DFT results

PBEsol (partly with r²SCAN force constants) + T-matrix and Boltzmann transport run on GaInO4Zn (R3m, no. 160), Au substitutional on Zn (Au_Zn), ordered approximant, 1e20 defects/cc, each with charge +1, excl. free-carrier scattering, directional avg. (remark: the same calculation in r2SCAN missed its lab check on dopants that give free carriers; the defect's scattering is probably a little low; the real, disordered material conducts heat much less well) finished: lattice thermal conductivity at 300 K (free paths limited by boundaries to 20 nm) = 4.41 W/(m K), lattice thermal conductivity at 300 K (free paths limited by boundaries to 100 nm) = 6.90 W/(m K), lattice thermal conductivity at 300 K (free paths limited by boundaries to 1000 nm) = 11.0 W/(m K)